First-principles data

- SiO2 [P6222]: non-SCC DFTB (tight binding) energy difference ΔE with respect to the P6422 phase 0.00 meV atom⁻¹